Calculated properties

PBEsol (partly with r2SCAN force constants) + T-matrix and Boltzmann transport predicts that a N interstitial defect in diamond cubic silicon [Fd-3m, no. 227] (+1 charge state, excluding phonon scattering by free carriers) (remark: the same calculation in r2SCAN missed its lab check on dopants that give free carriers; rough, as it's largely extrapolated to long waves; from a small supercell, whose images affect the defect strongly; rough, as an atom is too loosely held to be harmonic) has a lattice thermal conductivity at 300 K (1e21 defects/cm³) of 20.1 W/(m K).
DFT (PBEsol) predicts that Ce-doped polar orthorhombic HfO2 (Pca2₁) with Ce on 6.25% of cation sites ((111) film, -1% biaxial strain, Hf30Ce2O64 SQS cell, single domain, axis 1 = long axis, axis 3 ∥ P (fluorite reference)) (remark: not checked against measurements) has a piezoelectric constant e33 of -1.51 C/m², a piezoelectric constant e31 of -1.29 C/m², a piezoelectric constant e32 of -1.40 C/m², a piezoelectric constant e15 of -0.13 C/m² and a piezoelectric constant e24 of 0.71 C/m².
harmonic transition-state theory on rev-vdW-DF2 predicts that SiH2Cl* → SiHCl* + H* on W(110) (remark: this method missed its lab check on barriers) has a log10 of the backward rate constant in s⁻¹ (300 °C, per site at unit coverages) of 8.9.
rev-vdW-DF2 predicts that the reaction Ru(dmpd)* + H* → Ru* + Hdmpd* on Ru(10-15) (Hdmpd: 2,4-dimethyl-1,3-pentadiene, dmpd: 2,4-dimethylpentadienyl) (remark: the saddle is only one stage's, and another may be higher; DFT didn't follow the whole path) has a Ru-C distance in the transition state (breaking bond) of 2.45 Å, a C-H distance in the transition state (forming bond) of 1.15 Å, a magnitude of the transition state's imaginary frequency (rigid slab) of 67 cm-1, a net Bader charge on the adsorbate in the transition state of -0.29 e and a zero-point correction to the forward barrier of 0.09 eV.
HSE06 on r2SCAN+rVV10 geometries predicts that monoclinic (P21/c) HfO2 with Gd on 12.5% of the cation sites and Nb on 12.5% of the cation sites (stress-free, one quasi-random Hf24Gd4Nb4O64 cell) (remark: not checked against measurements) has an energy relative to the polar Pca21 phase of -39.4 meV per formula unit.
B2GP-PLYP-D3(BJ)//ωB97X-D3(BJ) gives the gas-phase ion-pair formation e⁻ + ScEtCl2 → ScEtCl⁺ (rearranged) + Cl⁻ + e⁻ (remark: not checked against measurements) a thermochemical threshold energy at 0 K of 8.08 eV.
HSE06 on r2SCAN geometries predicts that an O atom (bonded to 2 In and 2 Zn; 3.26 Å from the defect) at an O vacancy holding one H (charge -1; as H on metal; the missing O was bonded to 3 In and 1 Zn; nearest metals Zn at 1.5 Å, Zn at 1.7 Å, Zn at 1.8 Å, Zn at 2.4 Å and Zn at 3.2 Å) in amorphous-phase InGaZnO4 (remark: such values missed their lab check; a learned potential made the glass; metals trap two of the electrons, and in HSE06 such forms are almost never as stable as charge +1; includes a lasting rearrangement of the glass) has a quadrupole coupling C_Q of ¹⁷O of -3.37 MHz.
r2SCAN meta-GGA gives GaAs (F-43m) with a substitutional silicon concentration of 1.4×10²¹ cm⁻³ (6.25% of the arsenic sublattice) (non-SOC calculation, ordered array of neutral impurities, host at its undoped r2SCAN lattice constants) (remark: the same calculation in HSE06 missed its lab check) a calculated change in the band gap on doping (between the host-like band edges) of 0.022 eV.
harmonic transition-state theory on optB88-vdW//rev-vdW-DF2 gives the reaction CH3NH* → CH2NH* + H* on Si-terminated C49-TiSi2(021) (axes a < c < b) (remark: the same calculation in rev-vdW-DF2 missed its lab check on barriers; the surface itself rearranges) a log10 of the backward rate constant in s⁻¹ (300 °C, per site at unit coverages) of 4.8.
PBEsol + Boltzmann transport with a constant relaxation time gives LaPt4In [F-43m] (r2SCAN structure) (remark: the same calculation in r2SCAN missed its lab check on Hall coefficients for a constant mean free path; the mean Hall coefficient's sign depends on the scattering that is assumed) an ordinary weak-field Hall coefficient at 295 K (negative if electron-like) of 2.66 ×10⁻¹⁰ m³/C.
harmonic transition-state theory on rev-vdW-DF2 predicts that Ta(NH2)Cl3(ads) → Ta(NH)Cl3(ads) + H(ads) on ε-TaN(10-11) (N termination) (remark: this method missed its lab check on barriers; the saddle is mainly another motion than the bond's breaking; further bonds break past the saddle) has a log10 of the forward rate constant in s⁻¹ (200 °C) of 4.1, a log10 of the forward rate constant in s⁻¹ (300 °C) of 5.6, a log10 of the forward rate constant in s⁻¹ (400 °C) of 6.7 and a log10 of the backward rate constant in s⁻¹ (300 °C, per site at unit coverages) of -4.1.
rev-vdW-DF2 gives SiBr3* on Si-terminated TiSi(210) (cell axes b < c < a) (remark: this method missed its lab check; some starts fell apart, so it may be short-lived) a formation energy (against HBr(g), SiH4(g) and H2(g)) of -4.25 eV.
r2SCAN with semicore states predicts that an In atom (bonded to 6 O at 2.10 to 2.38 Å) in In-Ga-O in the amorphous phase (In:Ga at. ratio 1:1) (melt-quench model no. 3, without defects) (remark: such values missed their lab check, which had only other elements; a learned potential made the glass) has a quadrupole coupling C_Q of ¹¹⁵In of -195 MHz.
r2SCAN ΔSCF on r2SCAN+rVV10 geometries predicts that a Hf atom (in Cl2HHfSe; bonded to 2 Cl and Se, and to 2 O of the surface) of the adsorbed product of the step O-HfCl3* + H2Se → O-HfCl2(SeH)* + HCl (earlier: HfCl4 binds at O-H and loses Cl as HCl) on α-cristobalite SiO2(101) surface with 4.9 single silanol groups per nm² (surface coverage 0.61 nm⁻²) (remark: not checked against measurements; the product may have lower forms; less sure for a transition metal in a compound) has a core-level Hf 4f7/2 binding-energy shift (relative to Hf bonded to 4 Cl in gaseous HfCl4) of -1.34 eV, an initial-state part of the Hf 4f7/2 shift (relative to Hf bonded to 4 Cl in gaseous HfCl4) of -0.57 eV and a final-state (screening) part of the Hf 4f7/2 shift (relative to Hf bonded to 4 Cl in gaseous HfCl4) of -0.77 eV.
DFT (PBEsol) gives H at a Σ3(110) twist GB in bcc Mo (1 solute atom per 0.84 nm²) (remark: only its sign in r2SCAN was checked against measurements) a Rice-Wang change in the work of separation per solute atom (negative if embrittling) (solute at its most stable site on either fracture surface) of -0.76 eV.
r2SCAN + T-matrix and Boltzmann transport gives Mg on the Zr site in monoclinic zirconium dioxide [P21/c, no. 14] (charge state -2, free-carrier scattering neglected, defect concentration 1 × 10²⁰ cm⁻³, directionally averaged) (remark: this method missed its lab check on dopants that give free carriers; the host's anharmonic force constants fit less well than usual) a lattice thermal conductivity at 300 K (with only the defect's mass change) of 10.4 W/(m K).
ωB97M-V//ωB97X-D3(BJ) predicts that gaseous V(NH2)2 (name: diamidovanadium) has a V 3d share of the orbital emptied by vertical ionization of 58 %, a V 4s share of the orbital emptied by vertical ionization of 36 %, a N 2p share of the orbital emptied by vertical ionization of 4 % and a root-mean-square radius of the orbital emptied by vertical ionization of 1.4 Å.
PBE0-D3(BJ)//ωB97X-D3(BJ) predicts that the gas-phase dissociative ionization e⁻ + n-C3F7I → C2F5 + CF2I⁺ + 2 e⁻ (parent molecule: heptafluoro-1-iodopropane) has a thermochemical threshold energy at 0 K of 11.57 eV.
scalar-relativistic MP2 predicts that a two-atom system of uncharged As and Tc in free space (zero of energy at infinitely separated atoms, lowest electronic state obtained) (remark: not checked against measurements) has an interaction energy (1.8 Å apart) of 0.091 eV, an interaction energy (2 Å apart) of -2.648 eV and an interaction energy (2.2 Å apart) of -1.833 eV.
r2SCAN + harmonic transition-state theory gives V_O defect in the interface region of a-Al2O3 on a-In3GaZn2O8 (0.4 Å into the amorphous Al2O3 from interface 2, total charge +2, reaction: H in the O vacancy + H on a nearby anion → the vacancy + H2) (remark: one path at one site in one model; only H's modes are counted; no tunnelling; not checked against measurements) a kinetic isotope effect on the forward rate, hydrogen over deuterium (at 125 °C) of 3.7, a kinetic isotope effect on the forward rate, hydrogen over deuterium (at 400 °C) of 2.3, a kinetic isotope effect on the reverse rate, hydrogen over deuterium (at 125 °C) of 2.1 and a kinetic isotope effect on the reverse rate, hydrogen over deuterium (at 400 °C) of 1.9.
HSE06-D3(BJ)//r2SCAN+rVV10 gives the reaction O-H* + Hf(MeCp)2Me(OMe) → O-Hf(MeCp)2(OMe)* + CH4 (Hf(MeCp)2Me(OMe) = methoxo(methyl)bis(methylcyclopentadienyl)hafnium) at a full inhibitor layer of butylphosphonic acid (bound by BuPO3H2 + OH* → PC4H10O3* + H2O; 3.3 per nm²) on amorphous HfO2 with 6.7 OH per nm² (1.19 nm² cell) (remark: not checked against measurements; a spectator ligand has slipped on or left its metal; one patch of a glass that a learned potential made) a reaction energy (from the separated reactants to the adsorbed products) of 0.30 eV.
r2SCAN+rVV10 predicts that the reaction [C5H7O2]* + Mo(PhEt)2 → [C5H7O2]Mo(PhEt)* + PhEt (Mo(PhEt)2 = bis(ethylbenzene)molybdenum) at a full inhibitor layer of acetylacetone (enol) (bound by Hacac + OH* → C5H7O2* + H2O; 3.6 per nm²), less one molecule per cell, on amorphous Al2O3 with 7.2 OH per nm² (1.11 nm² cell) (remark: not checked against measurements; one patch of a glass that a learned potential made; the slab has a lower form) has a reaction energy (from the separated reactants to the adsorbed products) of 0.50 eV and a reaction energy (from the separated reactants to the separated products) of 1.09 eV.
HSE06 hybrid DFT predicts that W on the Ga site in wurtzite gallium nitride (lowest-energy configuration for each charge state) (remark: not checked against measurements) has a relaxation volume (charge +3, Fermi level at the valence band top) of 8.6 Å³, a relaxation volume (charge +3, Fermi level at the conduction band bottom) of 26.9 Å³, a slope of the formation energy with tensile biaxial strain in the (001) plane (charge +3, Fermi level at the valence band top) of -261 meV/% and a slope of the formation energy with tensile strain under uniaxial stress along [100] (charge +3, Fermi level at the valence band top) of -89 meV/%.
rev-vdW-DF2 gives anti-aligned bilayer ZrSe2 under interlayer sliding (initial stacking AbC AcB, final stacking AbC BaC) (biaxial strain of +4%, stacking sequence read from the bottom up, capital letters denote anions) (remark: not checked against measurements) a lattice constant (fixed at the lone layer's with this strain) of 3.919 Å, a change in the electrostatic potential step (vacuum above minus below) of -94.4 mV, a switchable 2D polarization (half the magnitude of the change in the vertical dipole per area) of 0.418 pC/m, a 2D elastic constant C11 of one layer of 52.2 N/m and a 2D elastic constant C12 of one layer of 5.6 N/m.
HSE06-D3(BJ)//r2SCAN+rVV10 predicts that the reaction H* + H* → H2(g) (recombinative desorption) at neighbouring atoms of two dimers in one row (Ge-H and Ge-H) on otherwise clean Ge(001)-2×1, with one As atom as the first atom's partner in its dimer (2.56 nm² cell) (remark: not checked against measurements) has a reaction energy (to the separated products) of 1.30 eV, a reaction energy (to the adsorbed products, before desorption) of 1.21 eV and a desorption energy of the gaseous product of 0.09 eV.
transition-state theory on optB88-vdW//r2SCAN+rVV10 predicts that the reaction Mo(cht)(CO)3 → Mo(cht)(CO)2* + CO* (Mo(cht)(CO)3 = tricarbonyl(cycloheptatriene)molybdenum) at a full inhibitor layer of butylphosphonic acid (bound by BuPO3H2 → PC4H10O3* + ½ H2; 5.6 per nm²) on bare TiN(100) (1.78 nm² cell, gas at 10 Pa) (remark: not checked against measurements; a surface atom is drawn up, over an unknown barrier; from a constrained structure, not a true saddle; its electronic state is in doubt; the final products' energy is unknown; with estimated vibrations) has a log10 of the net rate per site in s⁻¹, ignoring competing reactions (150 °C) of -105.0, a log10 of the net rate per site in s⁻¹, ignoring competing reactions (250 °C) of -85.5 and a log10 of the net rate per site in s⁻¹, ignoring competing reactions (350 °C) of -72.3.
r2SCAN meta-GGA predicts that a Zn atom (bonded to 4 O at 1.92 to 2.16 Å) in amorphous 2:1:1 indium-gallium-zinc oxide (melt-quench model no. 2, without defects) (remark: such values missed their lab check; a learned potential made the glass; the sign means little, as η is near 1) has a quadrupole coupling C_Q of ⁶⁷Zn of -26.2 MHz and a field-gradient asymmetry η of 0.98.
B3LYP-D4/C-PCM with no outer waters predicts that the aqueous species Cu(C4H3O6)(H2O)3⁻ (square pyramidal, doublet, ligand bound by 1 alcohol O and 1 carboxyl O, protonated at alcohol O; ligand, in any protonation state: L-tartrate) has a bond length from Cu to the ligand's alcohol O of 1.898 Å, a bond length from Cu to the ligand's carboxyl O of 2.011 Å, a shortest bond length from Cu to water of 2.040 Å and a longest bond length from Cu to water of 2.284 Å.
r2SCAN+rVV10 predicts that a surface N atom (bonded to 4 Al; 2.2 Å below the surface's top heavy atom; one of 7 alike) of AlN(0001) surface with three F atoms per four surface Al atoms (remark: the slab has an unscreened polarization field) has a shortest bond length N-Al of 1.91 Å and a longest bond length N-Al of 1.95 Å.
rev-vdW-DF2 gives an ordered monolayer of the alcohol C8H18O (R-OH → RO* + H*, R = octyl, H* on a surface anion) on pristine m-WO3(001) (remark: this kind of calculation missed its lab check; at one density or more, protons moved, so the layer isn't quite the equation's product) a packing density with the lowest energy per molecule (out of 1.84 and 3.69) of 3.69 molecules/nm².
HSE06 hybrid DFT gives a N-site vacancy adjacent to Ti on the Si site in β-silicon nitride (charge 0, spin 1/2, on the N site with 3 Si at a mean 1.73 Å, about Cs symmetry, nucleus: N with 3 Si at 1.73 to 1.75 Å, 3.51 Å from the atom with the most spin, mean of 2 alike) an isotropic ¹⁴N hyperfine coupling a of 4.79 MHz, an axial ¹⁴N hyperfine coupling b (A∥ = a + 2b) of 1.06 MHz, a quadrupole coupling eQVzz/h of ¹⁴N of -2.39 MHz, a field-gradient asymmetry η of 0.21, a net spin on the atom (in its Voronoi cell) of 0.019 electrons and a net s spin on the atom (in its PAW sphere) of 0.002 electrons.
r2SCAN meta-GGA predicts that a H interstitial defect adjacent to Sn on the Ge site in zinc-blende Si0.5Ge0.5 (an ordered alloy, charge -1, C3v symmetry, local vibrational mode: the highest of 4, mainly a stretch of Si-H) (remark: the cell may be too small; rough, as the stretch pulls hard on its neighbours) has an isotope shift of the harmonic wavenumber (D in place of the defect's H) of -418.5 cm-1 and a harmonic H/D wavenumber ratio (D in place of the defect's H) of 1.399.